Computed values

| formula | system | functional | result |
|---|---|---|---|
| H-covered Si(001)-2×1, with its top layer of Ge | reaction H* + H* → H2(g) (recombinative desorption) at the two atoms of one dimer (Ge-H and Ge-H), 2.36 nm² cell | r2SCAN+rVV10 | ZPE correction to the barrier -0.12 eV; ZPE correction to the reaction energy, with separated products as the final state -0.14 eV |
| clean silicon (001) surface with a 2×1 reconstruction | reaction SiF4(g) → SiF3* + F* (dissociative adsorption; the two halves go to the two atoms of one dimer) at whichever two nearby dimer atoms give the lowest path (bare Si and bare Si), surface cell area 2.36 nm² | r2SCAN+rVV10 | difference in zero-point energy between the transition state and the adsorbed state -0.01 eV; zero-point correction to ETS, with the separated reactants as the zero of energy 0.00 eV; ΔZPE_ads before reaction 0.01 eV; ZPE(product) − ZPE(separated reactants) 0.02 eV |
| hydroxylated α-cristobalite SiO₂(101) with 4.9 single silanols per nm² | reaction O-HfCl3* + H2Se → O-HfCl2(SeH)* + HCl (co-reactant's ligand exchange; following O-H* + HfCl4 → O-HfCl3* + HCl; the grafted Hf is bonded to one O and one OH of the surface), surface cell area 1.63 nm² | r2SCAN+rVV10 | difference in zero-point energy between the transition state and the adsorbed state -0.05 eV; zero-point correction to ETS, with the separated reactants as the zero of energy 0.02 eV; ΔZPE_ads before reaction 0.07 eV; zero-point energy correction to the reaction energy from the separated reactants to the separated products 0.00 eV |
| Ge(111), with one H on each top Ge atom | etch step (*Ge)3GeF + HF(g) + HF(g) → (*Ge)2GeF2 + *GeH + HF(g) (HF breaking the Ge-Ge back bond, with a second HF as the proton's relay), 1.25 nm² cell | r2SCAN+rVV10 | change in zero-point energy from the adsorbed reactant to the transition state -0.18 eV; ZPE correction to ETS (referenced to the separated reactants) -0.03 eV; change in zero-point energy on co-adsorption of the two molecules before they react 0.15 eV; zero-point energy correction to the reaction energy from separated reactants to separated products 0.01 eV |